Computed values

DFT (r2SCAN) run on CaMgZn in P-62m finished: mean Bader charge (Ca) = 1.31 e, mean Bader charge (Mg) = 1.01 e, mean Bader charge (Zn) = -2.32 e